Calculated properties

Formula & Symmetry & Method & ρλ along the worst axis [×10⁻¹⁶ Ω m²] \\
\hline
Ca$_{6}$Pd$_{3}$Cu & P2$_{1}$/m & r²SCAN & 40.7 \\